Xe [R-3m], at 4 GPa by r²SCAN+rVV10 → enthalpy relative to the fcc structure -0.14 meV/atom